DFT results

Formula; Symmetry; System; Theory; Remark; Isotropic HFCC of ²⁹Si [MHz]; ²⁹Si anisotropic hyperfine parameter b (with A∥ = a + 2b) [MHz]
4H-SiC; P63mc; F on C's site next to Ge on Si's site, 4H polytype, charge 0, spin 1/2, on the hexagonal site of Si and the quasi-cubic site of C, about C1 symmetry, nucleus: Si with 4 C at 1.86 to 1.89 Å, 3.33 Å from the atom with the most spin; PBEsol on HSE06 geometries; the isotropic part lacks core polarization; -38.6; -3.23